DFT results

formula & space group & system & theory & remark & shortest distance between two atoms [Å] \\
\hline
CuSnSbSe3 & P21/m & - & PBEsol & - & 2.489 \\
Cd3SeTe2 & Cc & - & HSE06 & - & 2.673 \\
Rb5Cl4I & C2/m & - & HSE06 & - & 3.291 \\
Ga3PAs2 & Cc & - & HSE06 & - & 2.372 \\
MnFeCoNi & P3m1 & (11-20) surface, 6.1 Å film & PBEsol & doubtful & 2.279 \\
Ga4Al2AsSb5 & C2 & - & HSE06 & - & 2.489 \\
SrP2 & P21/c & - & PBEsol & - & 2.190 \\
Y2Pt6Si & C2/m & - & r2SCAN & - & 2.388 \\
Pb3SSe2 & C2/c & - & r2SCAN & - & 2.990 \\
Y4N2S2Se & C2/m & - & HSE06 & - & 2.139 \\
double perovskite Ca2FeOsO6 & P21/c & - & r2SCAN & - & 1.964 \\
Au8InSn2 & C2/m & - & PBEsol & - & 2.859 \\
Ca2Ir2Al3 & C2/m & - & r2SCAN & - & 2.511 \\
LaCoAl & C2/m & - & r2SCAN & - & 2.453 \\
Mg3HfTi2N6 & C2/m & - & HSE06 & - & 2.088 \\
CaAuBiSe3 & P21/m & - & PBEsol & - & 2.643 \\
Hf2Se3 & C2/c & - & r2SCAN & - & 2.640 \\
Co3PdNi6 & P21/m & - & PBEsol & - & 2.383 \\
Pb3Sn2S5 & C2/m & - & HSE06 & - & 2.914 \\
Ca4IrZn & C2/c & - & PBEsol & - & 2.898 \\
KLiZnTe2 & C2/m & - & PBEsol & - & 2.646 \\
La4RuZn2 & C2/m & - & r2SCAN & - & 2.473 \\
InGa2Al3P6 & C2 & - & HSE06 & - & 2.363 \\
EuIn4 & C2/m & - & PBEsol & - & 2.831 \\
MoGe2O6 & C2/c & - & r2SCAN & - & 1.727 \\
Pd2NiF8 & C2/m & - & r2SCAN & not the ground state & 1.918 \\
Sc3Hf2NbN6 & C2/m & - & r2SCAN & - & 2.220 \\
Pb4SnSSe4 & C2/m & - & HSE06 & - & 3.004 \\
TaW5 & C2/m & - & r2SCAN & - & 2.721 \\
Ba3Pd2Cu2 & C2/m & - & r2SCAN & - & 2.515 \\
Ba2Cu4Zn5 & C2/m & - & r2SCAN & - & 2.328 \\
Co2P2O7 & P21/c & - & HSE06 & not the ground state & 1.520 \\